Simulation summary

DFT (PBEsol) gives the band of the bend of OH bonded to Si (mixed with the Si-O stretch of OH bonded to Si; motion of the slab's own bonds; the lower in wavenumber of 2 such; one mode per cell) at the reacting site after the step O-H* + Hf(MeCp)2Me(OMe) → O-Hf(MeCp)Me(OMe)* + MeCpH on α-cristobalite SiO2(101) with 4.9 single silanols per nm² (1.6 nm² cell) (remark: not checked against measurements; the product may have lower forms) an absolute IR intensity A per cell (E-field perpendicular to the surface) of 1.7 km/mol.